[rev-vdW-DF2] reaction RhH(PF3)4(g) + SiH4(g) → RhSi(s) + 4 PF3(g) + 5/2 H2(g) (remark: this method missed its lab check, putting depositions too far uphill): electronic energy of reaction = 0.09 eV, Gibbs free energy of reaction at 200 °C and 1 bar partial pressure of each gas = -3.23 eV, Gibbs free energy of reaction at 300 °C and 1 bar partial pressure of each gas = -3.85 eV, Gibbs free energy of reaction at 400 °C and 1 bar partial pressure of each gas = -4.47 eV
[PBEsol] polar orthorhombic (Pca21) Hf0.5Zr0.5O2 with Mg on 6.25% of the cation sites and compensating vacancies on 3.12% of the O sites, stress-free, one quasi-random Hf15Zr15Mg2O62 cell (remark: not checked against measurements): mean electronic dielectric constant = 5.16
[rev-vdW-DF2] reaction cyclo[CH2CH2CH2CH2CH]* → cyclo[CH2CH2CH2CHCH]* + H* on Si-terminated NiSi2(111) (remark: not checked against measurements): ΔE of reaction with adsorbates at infinite separation = 0.38 eV
[HSE06] Si, substitutional In complexed with a Si self-interstitial, charge 0, spin 1/2, about Cs symmetry, nucleus: Si with 3 Si at 2.34 to 2.35 Å and 1 In at 2.59 Å, 2.94 Å from the atom with the most spin (remark: probably depends on the cell's size; the isotropic part lacks core polarization): ²⁹Si isotropic hf coupling (A_xx + A_yy + A_zz)/3 = -35.2 MHz, axial spin-dipolar term b of the ²⁹Si A-tensor (A∥ = a_iso + 2b) = -2.96 MHz